With r²SCAN, we obtain for Sc4PtAu2Zn(11-20) (R-3m) (9.4 Å thick layer) an avg. NN distance rNN of 2.750 Å, a film thickness measured between the outermost atomic centers of 7.333 Å and a minimum distance between any two atoms of 2.670 Å.

With r²SCAN, we obtain for the Si_In defect (site 4 of 5) in In5GaTe4Se2 (P3m1) (substituted fraction x = 1/15) an average DOS within approximately ±0.4 eV of the Fermi level of 0.374 states/eV per atom.

With rVV10, we obtain for FeNb2Te6 (C2/m) a magnetization M of 0.3 μB per atom.

With PBEsol+D3(BJ), we obtain for InTeS(010) (P21/c) (10.4 Å thick layer) an electron affinity χ of 4.7 eV.

With r²SCAN, we obtain for a 2D sheet of SrS2O6 (strontium dithionate) (R3) (4L) an ionisation energy of 8.3 eV.

With SevenNet-0 (machine-learned potential), we obtain for Ti3Co5Al2 (P4/mmm) a ΔHf of -0.6 eV/atom.

With PET-OMat-S (machine-learned potential), we obtain for ordered Ta0.5Nb0.5WMo2 (P2/m) a ΔHf of -0.1 eV/atom.

Calculations on the C_N defect (site 1 of 6) in ordered SnGe0.5Si1.5N4 (Cm) (substituted fraction x = 1/16) with TM (remark: doubtful: it includes the strain energy of another functional's geometry) yield a substitutional energy of 3.1 eV.

Calculations on Pb substituting for Al (site 3 of 4) in Al4Hf2ZrC6 (R3m) (1 in 16) with r²SCAN+SOC yield an average DOS within approximately ±0.4 eV of the Fermi level of 0.108 states/eV per atom.

Calculations on Heusler ScPd2Sn(110) (Fm-3m) (6.9 Å thick layer) with PBEsol yield an E_surf of 1.3 J/m^2.

Calculations on the neutral V_Zr defect in ZrTa2Nb3 (P4/mmm) (supercell size: 24 atoms, reference: pure elements) with HSE06 (remark: doubtful: it includes the strain energy of another functional's geometry) yield a formation enthalpy of 3.2 eV.

Calculations on the neutral B_i defect in MgPtPd4 (Cmmm) (supercell size: 36 atoms, reference: pure elements) with r²SCAN+D3(BJ)-ATM (remark: doubtful: it includes the strain energy of another functional's geometry) yield a formation enthalpy of -1.1 eV.

Calculations on the neutral S_Se defect (site 5 of 7) in ordered Hf0.5Ti0.5S0.25Se1.75 (P3m1) (supercell size: 36 atoms, reference: pure elements) with r²SCAN+D3(BJ) yield a formation enthalpy of -0.5 eV.

Calculations on WCoNi2(100) (I4/mmm) (7.0 Å thick layer) with HSE06 (remark: doubtful: the cells may be in different spin or electronic states, so their differences needn't come from the stated change) yield a work function Φ of 4.6 eV.

With r²SCAN, we obtain for Mo2GaB(11-20) (P63/mmc) (7.7 Å thick layer) an avg. NN distance rNN of 2.246 Å, a film thickness measured between the outermost atomic centers of 6.447 Å and a minimum distance between any two atoms of 2.099 Å.

Calculations on BaSrCa4P2Sb2 (I4mm) with PBE0-1/3 yield a cell volume per atom of 37 Å3/atom.